Simulation summary

With r2SCAN meta-GGA, we obtain for a periodically ordered alloy containing 1 Sn_Ge per 2 Ge lattice sites in germanium (Fd$\bar{3}$m, #227) (neutral GeSn cell of symmetry F-43m, in shear on (111) along [11-2], other stresses relaxed) a shortest Ge–Sn bond length at peak stress among bonds present in the unstrained crystal of 2.64 Å and a d$_{max}$(Ge–Sn) at peak stress over pairs that are neighbors at zero strain of 2.71 Å.